* amorphous Si2N2O with 1.7 NH2, 3.4 OH and 3.4 NH per nm², reaction N-H* + MoCl5 → N-MoCl4* + HCl, 1.18 nm² cell: r²SCAN+rVV10 (remark: its edge-sharing tetrahedra may be unusually reactive; one patch of a glass that a learned potential made; the slab has a lower form) Mo–N bond length of the newly formed bond in the product 1.88 Å